DFT results

| Formula | Case | Functional | Remark | Result |
|---|---|---|---|---|
| monoclinic HfO2 | complex formed by Sr incorporated on the Hf sublattice and Cu at an interstitial site, charge +2, spin 1/2, about C1 symmetry, nucleus: Hf with 7 O at 2.03 to 2.26 Å, 3.12 Å from the atom with the most spin | PBEsol on HSE06 geometries | the isotropic part lacks core polarization | A_iso(¹⁷⁷Hf) -6.52 MHz; ¹⁷⁷Hf anisotropic hyperfine parameter b (A∥ = a + 2b) -0.26 MHz |
| trimethylsilylated α-cristobalite SiO2(101) (2.4 OSiMe3/nm², 2.4 OH/nm²) | F atom (bonded to Ta) of intact adsorbed TaF5, coverage 0.61 per nm² | HSE06 ΔSCF on r2SCAN+rVV10 geometries | not checked against measurements; one of several forms of this termination | F 1s core-electron binding-energy shift relative to molecular TaF5 in the gas phase, F bound to Ta, mean over 5 atoms -1.59 eV |